Computed values

When Hf2Ta2C3As (space group P6_3/mmc) is calculated with DFT (PBEsol), the bulk modulus is 247 GPa.

We ran r2SCAN meta-GGA on D019 WCo3 (space group P63/mmc) and found that its crystal density is 13.02 g/cm^3, its energy relative to competing phases is 88 meV atom⁻¹, its E_coh is 5.45 eV atom⁻¹ and its D(EF) is 0.67 per eV per atom.